Calculated properties

According to HSE06 hybrid DFT, a Cd-for-Al substitution in ordered Sc₀.₁₂₅Al₀.₈₇₅N (space group Cm) (chemically ordered alloy, 2a site, 4 N neighbors, mean bond length 1.91 Å) (remark: not checked against measurements) has an emission width at 300 K (electron capture at charge 0) of 0.49 eV. At the HSE06 hybrid DFT level, a Sn-for-Hf substitution complexed with a Ta-for-Hf substitution in monoclinic HfO₂ (charge 0, spin 1/2, about C1 symmetry, nucleus: Ta with 7 O at 1.92 to 2.21 Å, part of the defect, 3.45 Å from the atom with the most spin) (remark: transition-metal guests' couplings missed their lab check; this charge is never the stable one; the orbital term is left out, and may be large; the isotropic part lacks core polarization; in a test radical the isotropic part was over 25% off the all-electron value) shows an axial ¹⁸¹Ta hyperfine coupling b (A∥ = a + 2b) of 8.44 MHz.